Simulation summary

compound  space group  theory  remark  magnetic moment per atom [Bohr magnetons per atom]
Sc₄C₂SI  #166  r2SCAN meta-GGA  -  0.00
Zn₇CoSe₈  #216  r2SCAN meta-GGA  -  0.00
Y2AlN3  Pnma  r2SCAN meta-GGA  -  0.00
W₉InAs₂  #123  r2SCAN meta-GGA  -  0.00
Hf₂(O₂)(PO₄)₂  #64  r2SCAN meta-GGA  -  0.00
Cr3SnC6SbTe2  P21/m  r2SCAN meta-GGA  the magnetic order is undecided  0.23
K₄Ba₈SbAs₃O₄  #25  r2SCAN+rVV10  -  0.00
AlBPN  P3m1  HSE06 hybrid DFT  -  0.00
Au17Al18S36Br  P-6m2  B3LYP  -  0.00
CsHg  #2  r2SCAN+rVV10  -  0.00
Ta15C13  R-3m  r2SCAN meta-GGA  -  0.00
Ga₃AlSbAs₃  #160  HSE06 hybrid DFT  -  0.00
ScFePd2  I4/mmm  r2SCAN meta-GGA  the magnetic order is undecided  0.83
Ac2BeO4  P21/c  r2SCAN meta-GGA  -  0.00
Hf3GeSi2O12  I41/a  r2SCAN meta-GGA  -  0.00
Cs2HgCl4  Pnma  r2SCAN+rVV10  -  0.00
Ac₅Ni₆Rh₄B₁₀C₅  #119  r2SCAN meta-GGA  -  0.00
Mo₇Tc₂Sn  #129  r2SCAN+rVV10  -  0.00
Ru₂ZrPb  #225  r2SCAN meta-GGA  -  0.00
K₅Li₃BaMgNi₂As₄S₄  #2  r2SCAN meta-GGA  -  0.00
AuWSbO₆  #5  r2SCAN+U  -  0.00
LaPt4In  F-43m  r2SCAN meta-GGA  -  0.00
LiCoNi  #164  r2SCAN meta-GGA  the magnetic order is undecided  0.00
KBaPd₆  #187  r2SCAN meta-GGA  the magnetic order is undecided  0.02